MgMn5Cr(PO4)6 (space group P1) was studied in r²SCAN+U, where its formation energy equals -2.4 eV per atom.
Within r²SCAN, BaSnF6 (barium hexafluorostannate) (space group Cmme) is found to have a formation energy of -3.3 eV per atom.
Within r²SCAN+rVV10, BaAlCl5 (space group C2/c) is found to have a formation energy of -2.2 eV per atom.
Within r²SCAN, Ta2CoRhSn2 (space group Pm) is found to have a formation energy of -0.4 eV per atom.